- PbGe9 (Cm): LDA average DOS within approximately ±0.2 eV of the Fermi level 0.072 states/eV per atom